Calculated properties

Calculations on MnAl2AsO8 (Cmmm) (at 600 K) with r2SCAN+U yield a lattice thermal conductivity along the a axis of 12 W m-1 K-1, a lattice thermal conductivity along the b axis of 10 W m-1 K-1 and a lattice part of the thermal conductivity along c of 18 W m-1 K-1.